DFT results

Task: estimate the Boltzmann equation in r²SCAN+U result for W₃Ni₂Cs₂O₁₂ (#198) (temperature: 200) (remark: without scattering by spins).
Answer: Tr(κph)/3 at 200 K from the phonon Boltzmann equation at the r2SCAN+U level 0.88 W/m·K, smallest principal value of the lattice thermal conductivity tensor at 200 K from the Boltzmann transport equation with r²SCAN+U 0.88 W/m·K and ratio of κph along the most conductive direction to that along the least conductive (200 K, Boltzmann equation, r²SCAN+U) 1.00